First-principles data

m-hafnium oxide, C<sub>O</sub>, threefold-coordinated O site, charge state +4, C relaxed off-site into an interstitial–vacancy-like configuration by GGA-PBEsol -> carbon–hafnium separation (2nd closest Hf atom neighbouring C or its initial position) 2.56 Å, C–Hf bond-stretching force constant k (2nd closest Hf among the neighbours of C and of its original site) 1.5 eV/Å², carbon–hafnium separation (3rd closest Hf atom neighbouring C or its initial position) 2.65 Å, stretching constant k(C–Hf) for the 3rd nearest Hf among atoms neighboring C or its starting site 3.2 eV/Å², distance r(C–O) to the 4th nearest O (counting atoms neighbouring C or its site before relaxation) 2.79 Å, radial force constant for the 4th shortest C–O contact (counting O atoms neighbouring C or its unrelaxed site) 0.8 eV/Å²
Ti(N(CH3)2)2CpN adsorbed on N/Ti-terminated TiN(100) by rev-vdW-DF2 -> d<sub>min</sub>(Ti–N), adsorbate Ti to surface N 2.00 Å, shortest bond from adsorbate Ti to surface Ti 2.79 Å, d<sub>min</sub>(N–Ti), adsorbate N to surface Ti 1.84 Å, longest Ti-N bond length in the adsorbate 2.27 Å, internal C-N bond length of the adsorbate 1.47 Å, maximum C–C bond distance in the adsorbate 1.45 Å
dissociation step *CH<sub>3</sub>C(CH<sub>3</sub>)NC(CH<sub>3</sub>)N → *CH<sub>3</sub>C(CH<sub>3</sub>)N + *CH<sub>3</sub>CN on the (100) facet of CoSi terminated by both Co and Si by harmonic transition-state theory on rev-vdW-DF2 (remark: this method missed its lab check on barriers) -> decadic logarithm of the forward rate coefficient in s⁻¹ at 200 °C 6.6, decadic logarithm of the forward rate coefficient in s⁻¹ at 300 °C 7.6, decadic logarithm of the forward rate coefficient in s⁻¹ at 400 °C 8.4, log10 of the backward rate constant in site⁻¹ s⁻¹ at 300 °C and unit coverages 2.8
polar Pca2₁ phase of ZrO<sub>2</sub> with 6.25 cat.% Y and 6.25 cat.% Nb, (001) film, equibiaxial strain -2%, one SQS realization, cell contents Zr<sub>28</sub>Y<sub>2</sub>Nb<sub>2</sub>O<sub>64</sub> by r²SCAN (remark: not checked against measurements) -> a 5.187 Å, unit-cell edge b 4.979 Å, c-axis length 5.174 Å
unsupported (100) nanosheet of 8 cation layers taken from cubic rock-salt MgO (Fm-3m), 5 adsorbed H<sub>2</sub>O per face in a 2×2 cell (35 Å²) by PBEsol on r2SCAN+rVV10 geometries (remark: not checked against measurements; some molecules are loosely bound and turn easily; sensitive to the arrangement of H) -> abs. face-to-face vacuum-level offset 0.00 eV
amorphous-phase Ga<sub>2</sub>O<sub>3</sub>, Ga atom (bonded to 5 O; 3.81 Å from the defect) at an O vacancy (charge +2; the missing O was bonded to 3 Ga; nearest metals Ga at 2.6 Å, Ga at 2.8 Å, Ga at 2.8 Å, Ga at 3.0 Å and Ga at 3.2 Å) by LAK on r2SCAN geometries (remark: such values missed their lab check; a learned potential made the glass; the sign means little, as η is near 1) -> C_Q (e²qQ/h) of ⁷¹Ga 11.5 MHz
gas-phase ion-pair formation e⁻ + Zr(OMe)2 → Zr(OMe)⁺ + OCH3⁻ + e⁻ by r2SCAN-D4//ωB97X-D3(BJ) (remark: not checked against measurements; a ground state's spin is unsure) -> minimum energy thermochemically required for the reaction at 0 K 9.24 eV
cadmoselite (cadmium selenide), Ru<sub>Cd</sub>, Δμ<sub>i</sub> = 0 for all elements, relative to the elemental phases by HSE (remark: a hybrid suits this metal reservoir poorly; not checked against measurements) -> defect formation energy at mid-gap 2.51 eV, energetically most favorable charge state, Fermi level halfway between VBM and CBM 0.00 e, defect formation energy at the valence band maximum (q = +2) 1.43 eV, defect formation energy at the valence band maximum (q = +1) 1.86 eV, defect formation energy at the valence band maximum (q = 0) 2.51 eV
amorphous InGaZnO_x (In/Ga/Zn molar ratio 4/1/1), Ga atom (with a share of the trapped electrons; neighbours O at 1.81, 1.87 and 1.93 Å; nearest metal In at 2.90 Å; 1.49 Å from the defect) at an O vacancy (charge 0; the missing O was bonded to 3 In and 1 Ga; nearest metals Ga at 1.5 Å, In at 1.8 Å, In at 2.3 Å, In at 2.8 Å and In at 3.8 Å) by LAK on r2SCAN geometries (remark: such values missed their lab check; a learned potential made the glass) -> C_Q (e²qQ/h) of ⁷¹Ga -19.9 MHz, quadrupolar asymmetry parameter η<sub>Q</sub> 0.74
polar Pca2₁ phase of Hf<sub>0.5</sub>Zr<sub>0.5</sub>O<sub>2</sub> with 12.5 cat.% La and 12.5 cat.% Nb, relaxed lattice parameters and positions (zero stress), one Hf<sub>12</sub>Zr<sub>12</sub>La<sub>4</sub>Nb<sub>4</sub>O<sub>64</sub> SQS, no configurational averaging by r2SCAN+rVV10 -> effective CN of La 6.8, mean bond length around La 2.375 Å, effective CN of Hf 6.6, mean bond length around Hf 2.136 Å, effective CN of Zr 6.6, mean bond length around Zr 2.149 Å
Ni<sub>2</sub>Si (dinickel silicide) (Pnma), (1 0 0)-oriented surface, outer planes as cut: Ni/Ni/Si/Si at depths of 0.0/0.6/0.9/1.2 Å, axes: 5.0 × 3.7 × 7.0 Å by r2SCAN+rVV10//rev-vdW-DF2 (remark: not checked against measurements) -> work function Φ 4.89 eV; vs experimental value: Ni2Si (Pnma): work function 4.94 eV
an isolated pair of neutral S and Cs atoms, lowest electronic state found, the interaction energy over the bare nuclei's repulsion by scalar-relativistic r2SCAN (remark: not checked against measurements) -> V(r)/[Z₁Z₂e²/(4πε₀r)] at a separation of 1.2 Å 0.00755, V(r)/[Z₁Z₂e²/(4πε₀r)] at a separation of 1.3 Å 0.00551, V(r)/[Z₁Z₂e²/(4πε₀r)] at a separation of 1.4 Å 0.00393, V(r)/[Z₁Z₂e²/(4πε₀r)] at a separation of 1.5 Å 0.00278, V(r)/[Z₁Z₂e²/(4πε₀r)] at a separation of 1.6 Å 0.00193, V(r)/[Z₁Z₂e²/(4πε₀r)] at a separation of 1.8 Å 0.000825
GaN (gallium nitride), V<sub>Ga</sub>-Ge<sub>Ga</sub>, charge 0, spin 1, about C1 symmetry, nucleus: N with 3 Ga at 1.92 to 1.93 Å, 3.6 Å from the atom with the most spin by r2SCAN on HSE06 geometries -> e²Qq/h (¹⁴N) 3.52 MHz, Voronoi spin population of the atom 0.774 electrons
quartz (silica) (P3<sub>2</sub>21), O<sub>i</sub>-O<sub>i</sub>, charge -2, C1 symmetry, atom: the other of the defect's two O, with 1 O and 1 Si as neighbours by r²SCAN (remark: further local modes may be missing) -> O–O–Si bond angle 104 degrees
4H-silicon carbide, Ni<sub>i</sub> by HSE (remark: a lower state may be missing; a further charge may be stable; this method missed its lab check) -> highest stable charge state 2 e, lowest stable net charge 0.00 e
Si(110) with a single hydrogen atom chemisorbed on each first-layer silicon atom, etch step (*Si)SiF3 + H2O(g) → *SiH + SiF3(OH)(g) (H2O breaking the last Si-Si back bond; once the site has reacted with 2 HF), cell area 1.25 nm² by transition-state theory on HSE06-D3(BJ)//r2SCAN+rVV10 (remark: r2SCAN+rVV10 missed its lab check on barriers) -> log10 reaction rate (s⁻¹ per free site, from gas, 1 Torr, 25 °C) -14.6, log10 reaction rate (s⁻¹ per free site, from gas, 1 Torr, 250 °C) -7.6, log10 reaction rate (s⁻¹ per free site, from gas, 1 Torr, 600 °C) -3.7, base-10 logarithm of the first-order rate constant in s⁻¹ for reaction of the adsorbed reactant at 25 °C -8.7
MgAl2 (I41/amd) by RPBE (remark: not checked against measurements) -> a-axis Drude plasma energy squared 78.7 eV², cc component of the squared intraband plasma frequency, (ħω_p,cc)² 70.4 eV²
the reaction CH2* → CH* + H* on Ni/Si-terminated NiSi(111) by harmonic transition-state theory on rev-vdW-DF2 (remark: this method missed its lab check on barriers) -> decadic logarithm of the forward rate coefficient in s⁻¹ at 200 °C 1.1, decadic logarithm of the forward rate coefficient in s⁻¹ at 300 °C 3.2, decadic logarithm of the forward rate coefficient in s⁻¹ at 400 °C 4.7, log10 of the backward rate constant in site⁻¹ s⁻¹ at 300 °C and unit coverages 2.4
amorphous In-Ga-Zn oxide (In:Ga:Zn = 1:3:6), O atom (of a hydroxyl; neighbours Zn at 2.02 Å (which has 5 O), Zn at 2.08 Å (4 O), In at 2.41 Å (3 O); H at 0.976 Å; 0.98 Å from the defect) at interstitial H (charge -1; as a hydroxyl; nearest metals Zn at 2.4 Å, Zn at 2.4 Å, In at 2.6 Å, Zn at 2.7 Å and Zn at 2.7 Å) by r²SCAN (remark: such values missed their lab check; a learned potential made the glass; metals trap two of the electrons, and in HSE06 such forms are almost never as stable as charge +1) -> nuclear quadrupole coupling constant C_Q of ¹⁷O -5.98 MHz, quadrupolar asymmetry parameter η<sub>Q</sub> 0.27
rutile cell of 8 TiO<sub>2</sub> formula units in which silicon replaces 1 of the titanium atoms, coherent (110) film at 0% biaxial strain, one C2/m domain, ideal rutile axes chosen so that a ≤ b, 0 K, strain held constant by r2SCAN+rVV10 with PBEsol's Born charges and ε∞ (remark: this method missed its lab check; for one orientation of the dopants; undoped rutile TiO2 comes out much too soft) -> minimum eigenvalue of the total (electronic + ionic) dielectric tensor 77.9, principal static dielectric constant ε<sub>2</sub> (ε<sub>1</sub> ≤ ε<sub>2</sub> ≤ ε<sub>3</sub>) 91.9, largest eigenvalue of the static dielectric tensor 119
Al adatom on Al(100) by transition-state theory on r2SCAN+rVV10 (remark: this method missed its lab check on barriers) -> surface-diffusion hop rate per path, lowest-barrier direction, 25 °C 170 s⁻¹, surface-diffusion hop rate per path, lowest-barrier direction, 100 °C 24000 s⁻¹, surface-diffusion hop rate per path, lowest-barrier direction, 250 °C 6.7e+06 s⁻¹, surface-diffusion hop rate per path, lowest-barrier direction, 400 °C 1.5e+08 s⁻¹
borophosphosilicate glass with three B and two P to 14 Si (modelled as Si28B6P4O75), one NH3 molecule by rev-vdW-DF2 on r2SCAN+rVV10 geometries (remark: not checked against measurements; the glass is a bond-switching model; in some cells a lower path may be missing, or a structure isn't fully relaxed, or the barrier is only a lower bound for its path) -> diffusion energy barrier ΔE<sub>diff</sub> (top of the easiest pathway through the glass, with the lowest-energy site as zero), median value for 5 cells 1.57 eV
exchange reaction SiH<sub>2</sub>Cl<sub>2</sub>(g) + Al(CH<sub>3</sub>)<sub>3</sub>(g) → SiH<sub>2</sub>ClCH<sub>3</sub>(g) + Al(CH<sub>3</sub>)<sub>2</sub>Cl(g) by ωB97X-D3(BJ) -> molar activation entropy from infinitely separated reactants along the singlet reaction path at 1 bar and 298 K -186.8 J/(mol K), ZPE contribution to ΔH‡ relative to the separated reactants on the singlet surface 9.3 kJ mol⁻¹
MnP-type palladium monosilicide, r2SCAN cell and atomic positions, with c > a > b by LAK + Boltzmann transport with a constant mean free path (remark: the same calculation in r2SCAN missed its lab check) -> apparent carrier conc. n<sub>Hall</sub> at 295 K (from magnitude of avg. R<sub>H</sub>) 6.37 ×10²² cm⁻³, Hall mobility per nm of mean free path at 295 K 0.717 cm2/V·s